{"compound": "InGa3Se3S", "space_group": "P3m1", "system": "+3% shear strain between [11-20] and [0001]", "method": "PBE+D3(BJ)", "average nearest-neighbour interatomic distance [Å]": 2.487, "smallest first-neighbour distance of selenium [Å]": 2.485, "longest Se–neighbour distance in the first coordination sphere [Å]": 2.608}
{"compound": "Sr₂HfNbO₆", "space_group": "P4/mmm", "system": "+2.25% uniaxial strain along [110], other dimensions held", "method": "LDA", "average nearest-neighbour interatomic distance [Å]": 2.177, "smallest first-neighbour distance of strontium [Å]": 2.847, "longest Sr–neighbour distance in the first coordination sphere [Å]": 2.880}
{"compound": "Al2Te3", "space_group": "P-3m1", "system": "+2.4% uniaxial strain along [11-20], other dimensions held", "method": "PBE+D3(BJ)", "average nearest-neighbour interatomic distance [Å]": 2.741, "smallest first-neighbour distance of aluminum [Å]": 2.691, "longest Al–neighbour distance in the first coordination sphere [Å]": 2.989}
{"compound": "YPd₂Si₂", "space_group": "I4/mmm", "system": "on the lattice of YNi2Si2", "method": "PBEsol", "average nearest-neighbour interatomic distance [Å]": 2.401, "mean distance between the palladium site and the 4 closest atoms [Å]": 2.341}
{"compound": "GaAlNP", "space_group": "P3m1", "system": "on the lattice of GaAlNAs", "method": "PBE", "average nearest-neighbour interatomic distance [Å]": 2.111, "mean distance between the phosphorus site and the 4 closest atoms [Å]": 2.350}
{"compound": "Mo₅B₆", "space_group": "Cmmm", "system": "on the lattice of Ta5B6", "method": "r2SCAN", "average nearest-neighbour interatomic distance [Å]": 2.092, "average Mo-site bond length (first coordination sphere) [Å]": 2.422}
{"compound": "Pb₂Hg₂SeSTe₂", "space_group": "Pmm2", "system": "on the lattice of Cd2Hg2SeSTe2", "method": "PBEsol", "average nearest-neighbour interatomic distance [Å]": 2.632, "mean distance between the lead site and the 4 closest atoms [Å]": 2.856}
{"compound": "LaGaSc₂O₆", "space_group": "R3", "system": "-3.6% biaxial strain in the (10-10) plane, other dimensions held", "method": "PBE", "average nearest-neighbour interatomic distance [Å]": 2.017, "smallest first-neighbour distance of scandium [Å]": 2.014, "longest Sc–neighbour distance in the first coordination sphere [Å]": 2.199}